TaRh (Pnma, orthorhombic) was studied in OFR2 (remark: doubtful: it includes the strain energy of another functional's geometry), where its formation energy equals -0.43 eV per atom.

α-magnesium sesquicarbide (-1.2% biaxial strain in the (001) plane) was studied in LDA, where its volume equals 11.9 Å³ per atom.

PdIn4Sb (C2/m, monoclinic) was studied in r²SCAN, where its density of states within about 0.2 eV of the Fermi level equals 0.404 states/eV per atom.

Hf2SnSe6 (P-3m1, trigonal) was studied in r²SCAN+D3(BJ), where its lattice constant a equals 3.774 Å, its lattice constant c equals 18.68 Å, its density equals 6.840 g/cm³ and its mean distance to the nearest neighbour equals 2.681 Å.